First-principles data

When Fe<sub>4</sub>Sb<sub>4</sub>Se<sub>3</sub>S in P1, No. 1 (external pressure of 10 GPa) is calculated with DFT (r2SCAN), the lattice constant a is 5.920 Å, the lattice constant b is 6.018 Å, the lattice constant c is 6.023 Å, the density is 8.266 g/cm³, the mean distance to the nearest neighbour is 2.322 Å and the shortest distance from S to its first shell of neighbours is 2.189 Å.